At the optB88-vdW level, hexagonal zirconium selenide ZrSe (P6₃/mmc) shows a volume of 20.2 Å³/atom.
At the HSE06 level, tetragonal ordered Hf₀.₅Zr₀.₅Au₄ (P4/m) (remark: without LO-TO splitting) shows a highest zone-center phonon frequency of 179 cm-1.
At the PBEsol level, rhombohedral Nb₂GaC (niobium gallium carbide) (R3m) shows a volume of 14.1 Å³/atom.
At the WC level, HfZrPb (P4/nmm) shows a density of states within about 0.2 eV of the Fermi level of 0.757 states/eV per atom.